Calculated properties

With strained cells' levels (r2SCAN, without spin-orbit coupling), we obtain for chalcopyrite CuGaTe$_{2}$ (I-42d, tetragonal) (temperature: 600, bands: hse06, carriers: holes, doping: 19) a holes' deformation potential of 2.2 eV.
With r2SCAN meta-GGA, we obtain for ScIn3S6 (R3) a volume of 22.1 Å³/atom.
With Boltzmann equation in r2SCAN+rVV10, with Mg's mass set to 55.8, we obtain for Al$_{2}$MgS$_{4}$ (P-3m1, trigonal) (temperature: 300, mass of: Mg, mass: 55.8) a share of the lattice thermal conductivity that is tunnelling between modes at 300 K by the Boltzmann equation in r2SCAN, with one element's mass changed of 0.70 %, a share of the heat-carrying phonons' scattering that is by four-phonon collisions at 300 K by the Boltzmann equation in r2SCAN, with one element's mass changed of 5.9 %, a free path beyond which half of the heat is carried at 300 K by the Boltzmann equation in r2SCAN, with one element's mass changed of 52.5 nm, a lattice thermal conductivity along a at 300 K by the Boltzmann equation in r2SCAN, with one element's mass changed of 21.14 W/(m K), a lattice thermal conductivity along b at 300 K by the Boltzmann equation in r2SCAN, with one element's mass changed of 21.14 W/(m K) and a lattice thermal conductivity along c at 300 K by the Boltzmann equation in r2SCAN, with one element's mass changed of 3.11 W/(m K).
Calculations on SrCu2O4 (I41/a) (temperature: 300) with Boltzmann equation in PET-MAD, on a structure that the potential relaxed and DFT didn't yield a share of the lattice thermal conductivity that is tunnelling between modes at 300 K by the Boltzmann equation in a learned potential of 2.59 %, a share of the heat-carrying phonons' scattering that is by four-phonon collisions at 300 K by the Boltzmann equation in a learned potential of 4.2 %, a free path beyond which half of the heat is carried at 300 K by the Boltzmann equation in a learned potential of 61.9 nm, a lattice thermal conductivity along a at 300 K by the Boltzmann equation in a learned potential of 12.47 W/(m K), a lattice thermal conductivity along b at 300 K by the Boltzmann equation in a learned potential of 12.47 W/(m K) and a lattice thermal conductivity along c at 300 K by the Boltzmann equation in a learned potential of 12.43 W/(m K).
Calculations on the (100) face of cubic Laves phase Pt$_{2}$Sr with r2SCAN+rVV10 yield a work function of 3.10 eV.
With r2SCAN+rVV10, we obtain for the (110) face of Br$_{2}$ClINb (C2/m, monoclinic) a surface energy of 0.23 J/m2.
Calculations on LiZnPS4 (I-4) with r2SCAN meta-GGA yield a formation energy of -0.79 eV/atom.
With r2SCAN meta-GGA, we obtain for AsLa$_{2}$Sn (Cmcm, orthorhombic) a volume of 31.2 Å³/atom.
Calculations on Cu$_{3}$MgSc$_{2}$ (P-3m1, trigonal) with r2SCAN meta-GGA yield a bulk modulus of 89 GPa.
Calculations on the (001) surface of Sc4GeTe4 (C2/m) with r2SCAN+D4 yield a work function of 4.90 eV.
With AMSET without the carriers' screening of phonons (r2SCAN's bands fitted to HSE06's, without spin-orbit coupling), we obtain for Zn2Si2AsP3 (C2) (temperature: 600, bands: hse06, carriers: holes, doping: 19) a mobility of holes at 600 K by AMSET of 101 cm²/(V s), a mobility of holes at 600 K by AMSET along the second-best axis of 93 cm²/(V s), a share of polar phonons in the pure crystal's scattering of holes at 600 K of 90 %, a rate at which polar phonons scatter holes in the pure crystal at 600 K of 32.2 per ps, a mobility with 10¹⁹ holes per cm³ at 600 K by AMSET of 55 cm²/(V s) and a conductivity with 10¹⁹ holes per cm³ at 600 K by AMSET of 89 S/cm.
With r2SCAN+DMFT at 600 K with a fixed double counting, we obtain for Fe$_{4}$HoTb (F-43m, cubic) a resistivity's change with a tenth of the assumed scattering rate of 12 % and a paramagnet's electronic thermal conductivity at 600 K by DMFT of 12.4 W/(m K).
Calculations on the (21-31) face of MoO$_{12}$Pr$_{6}$ (R-3, rhombohedral) with r2SCAN meta-GGA yield a surface energy of 0.73 J/m2.
Calculations on the (011) face of As$_{4}$GeO$_{12}$ (Pbcn, orthorhombic) with r2SCAN meta-GGA yield a surface energy of 0.82 J/m2.
With r2SCAN meta-GGA, we obtain for Mg$_{3}$RhY (P2$_{1}$/m, monoclinic) a volume of 21.8 Å³/atom.
Calculations on GaNO$_{2}$Zn$_{2}$ (Cmc2$_{1}$, orthorhombic) with HSE06 with spin-orbit coupling where it matters, over all directions yield a mean electron effective mass of 0.23 m_e.
Calculations on NSiZr$_{3}$ (Cmcm, orthorhombic) with r2SCAN meta-GGA yield a spin polarisation of the current, negative for the minority spin of 0.00 %, a lowest plasma frequency of any direction of 2.18 eV, a highest plasma frequency of any direction of 4.37 eV, a resistivity times mean free path of 19.7 10⁻¹⁶ Ω m², a resistivity times mean free path, along the best axis of 11.5 10⁻¹⁶ Ω m² and a resistivity times mean free path, along the worst axis of 36.7 10⁻¹⁶ Ω m².
Calculations on LiY3Ga (Cmcm) with r2SCAN meta-GGA yield a formation energy of -0.29 eV/atom.
Calculations on Zr3ON (C2/m) with r2SCAN meta-GGA yield a resistivity at 300 K of a square wire 8 nm wide in r2SCAN of 77.1 μΩ cm.
Calculations on CuMg$_{4}$Y (Cmmm, orthorhombic) with r2SCAN meta-GGA yield a volume of 22.0 Å³/atom.
With r2SCAN meta-GGA, we obtain for a NiBaO3(11-20) slab (P6_3cm, No. 185) (spin-restricted) a surface energy of 0.69 J/m2.
Calculations on CaPdSi (P21/c) with r2SCAN with the coupling to phonons yield a Sommerfeld coefficient γ in r2SCAN, with any correction for spin-orbit coupling of 4.07 mJ/(mol K²).
Calculations on AlCa$_{3}$N$_{3}$ (P2$_{1}$/c, monoclinic) with Slack's formula on r2SCAN's elastic constants yield a lattice thermal conductivity at 300 K by Slack's formula of 4.9 W/(m K).
With r2SCAN meta-GGA, we obtain for Cu$_{3}$SeTe$_{3}$V (R3m, rhombohedral) a density of 5.90 g/cm³, an energy above competing phases of 2 meV/atom and a cohesive energy of 3.58 eV/atom.